DFT results

Formula; Symmetry; Case; Method; Net spin moment of the cell [μB]; Largest spin moment on one atom [μB]
SO3; P21/c; Si dopant on a S site, 1 out of 8; rVV10; 2; 0.780